DFT results

## baddeleyite-type HfO2, F interstitial defect paired with a H interstitial defect, charge +1, spin 1/2, about C1 symmetry, nucleus: Hf with 7 O at 2.04 to 2.24 Å, 4.25 Å from the atom with the most spin
PBEsol on HSE06 geometries results
remark: the isotropic part lacks core polarization
¹⁷⁷Hf Fermi contact hyperfine interaction: 9.82 MHz
¹⁷⁷Hf anisotropic hyperfine parameter b (A∥ = a + 2b): 3.25 MHz